First-principles data

phenakite-type FLiBe / HSEsol / energy of formation -3.3 eV/atom; vs lab value: formation enthalpy = -544.25 kcal/mol (298 K)